First-principles data

Crystal & Space group & Case & Method & Remark & E_surf [J/m2] \\
\hline
β-gallium oxide(1 0 0) slab & No. 12 & film 11.9 angstroms in thickness & PET-OMat-S (machine-learned potential) & - & 0.45 \\
ordered SnS₀.₅Se₀.₅(11-20) slab & No. 166 & film 6.3 angstroms in thickness & r2SCAN & - & 0.50 \\
ordered CdSe₀.₂Te₀.₈(11-20) slab & No. 160 & film 4.6 angstroms in thickness & PBE & - & 0.16 \\
CeRuPO & P4/nmm & (100) surface, 4.0 Å film & PBE & - & 1.37 \\
orthorhombic nickel monosilicide(1 0 0) slab & No. 62 & film 5.1 angstroms in thickness & PBEsol & - & 2.40 \\
TiFe3Co2 & Cmmm & (100) surface, 4.0 Å film & AM05 & doubtful: it includes the strain energy of another functional's geometry & 2.76 \\
CdMnSeTe & R3m & (11-20) surface, 4.4 Å film & PET-OMat-S (machine-learned potential) & not the ground state & 0.21 \\
Nb₂Mo₃(1 1 0) slab & No. 12 & film 12.7 angstroms in thickness & optB88-vdW & doubtful: it includes the strain energy of another functional's geometry & 3.00 \\